According to revPBE, Al2Cu in P-3m1 (+0.5% uniaxial strain along [1-100]) has a density of states within about 0.2 eV of the Fermi energy of 0.249 states/eV per atom, an average vF of 10.37 10⁵ m/s, a total energy per atom referenced to zero strain of 0.135 meV per atom and an applied uniaxial stress (σ > 0 for tension) of 0.557 GPa.
According to r²SCAN, AuInSeTe in R3m (uniaxial strain ∥ [0001]: +2.4%) has a density of states within about 0.2 eV of the Fermi energy of 0.176 states/eV per atom and an average vF of 4.418 10⁵ m/s.
At the GGA-PBE level, Al shows a density of states within about 0.2 eV of the Fermi energy of 0.414 states/eV per atom.
At the GGA-PBEsol level, HfNbCr2Mo4 in P4/mmm (+1% uniaxial strain along [001]) (remark: doubtful: the average over energy may be far from the value at the Fermi level itself, and can even change the other way) shows a density of states within about 0.2 eV of the Fermi energy of 0.697 states/eV per atom.
At the GGA-PBEsol level, C54 TiSi2 shows a density of states within about 0.2 eV of the Fermi energy of 0.364 states/eV per atom.
According to GGA-PBE, B2 NiAl in Pm-3m has a density of states within about 0.2 eV of the Fermi energy of 0.426 states/eV per atom and an average vF of 7.014 10⁵ m/s.
According to r²SCAN, FeMoAs2 in Pmn2_1 (-4.5% isotropic strain within the (100) plane) has a density of states within about 0.2 eV of the Fermi energy of 0.481 states/eV per atom, a spin polarization around the Fermi energy of -41.99 % and a maximum site-projected spin moment of 2.346 μB.
At the GGA-PBE level, FeNiB in Ima2 (at 8 GPa) shows a density of states within about 0.2 eV of the Fermi energy of 0.770 states/eV per atom, a spin polarization around the Fermi energy of -32.11 % and a maximum site-projected spin moment of 1.791 μB.
At the PBE+D3 level, K2PbZnAs2 in P-6m2 (remark: doubtful) shows a density of states within about 0.2 eV of the Fermi energy of 0.385 states/eV per atom.
At the GGA-PBEsol level, Au4Ge3Si3 in P-6m2 shows a density of states within about 0.2 eV of the Fermi energy of 0.410 states/eV per atom.
At the GGA-PBE level, Hf4TiCN4 in R3m (uniaxial strain ∥ [11-20]: -0.75%) shows a density of states within about 0.2 eV of the Fermi energy of 0.305 states/eV per atom, a total energy per atom referenced to zero strain of 0.807 meV per atom and an applied uniaxial stress (σ > 0 for tension) of -2.896 GPa.
At the GGA-PBEsol level, Cu2CdSnO4 in P-3m1 (+1.5% biaxial strain in the (0001) plane, other dimensions held) (remark: doubtful: the average over energy may be far from the value at the Fermi level itself, and can even change the other way) shows a density of states within about 0.2 eV of the Fermi energy of 0.445 states/eV per atom.
According to LDA, TaWCrC in P-3m1 (uniaxial strain ∥ [0001]: -2.4%) has a density of states within about 0.2 eV of the Fermi energy of 0.764 states/eV per atom, a total energy per atom referenced to zero strain of 8.471 meV per atom and an applied uniaxial stress (σ > 0 for tension) of -8.460 GPa.
According to AM05, Au in Im-3m (remark: doubtful) has a density of states within about 0.2 eV of the Fermi energy of 0.280 states/eV per atom.
At the rSCAN level, B2 PdAl (-0.5% isotropic strain within the (110) plane) shows a density of states within about 0.2 eV of the Fermi energy of 0.303 states/eV per atom and an average vF of 10.97 10⁵ m/s.
According to WC, Cu4Al3 in C2/m has a density of states within about 0.2 eV of the Fermi energy of 0.254 states/eV per atom.
At the GGA-PBE level, Hf3Mo2N5 in Immm (at the lattice parameters of Hf3Ti2N5) shows a density of states within about 0.2 eV of the Fermi energy of 0.434 states/eV per atom.
At the GGA-PBEsol level, PtCu6 in R-3m (pressure: 10 GPa) shows a density of states within about 0.2 eV of the Fermi energy of 0.314 states/eV per atom.
According to GGA-PBE, PdAuBi8 in C222 has a density of states within about 0.2 eV of the Fermi energy of 0.581 states/eV per atom.
According to GGA-PBE, TaVFe2 in P4/mmm has a density of states within about 0.2 eV of the Fermi energy of 0.977 states/eV per atom, an average vF of 2.712 10⁵ m/s, a spin polarization around the Fermi energy of -11.74 % and a maximum site-projected spin moment of 0.193 μB.
At the GGA-PBEsol level, CrMoN2 in P-3m1 (uniaxial strain ∥ [1-100]: +1.5%) shows a density of states within about 0.2 eV of the Fermi energy of 0.664 states/eV per atom, an average vF of 4.416 10⁵ m/s, a total energy per atom referenced to zero strain of 3.188 meV per atom and an applied uniaxial stress (σ > 0 for tension) of 7.624 GPa.
According to GGA-PBE, ScCu2 in I4/mmm has a density of states within about 0.2 eV of the Fermi energy of 0.396 states/eV per atom and an average vF of 4.964 10⁵ m/s.
According to r²SCAN, an atomically thin sheet of TaMoO4 has a density of states within about 0.2 eV of the Fermi energy of 0.282 states/eV per atom.
At the LDA level, MnCoSb2As2 in Pm shows a density of states within about 0.2 eV of the Fermi energy of 0.654 states/eV per atom, a spin polarization around the Fermi energy of -47.99 % and a maximum site-projected spin moment of 0.832 μB.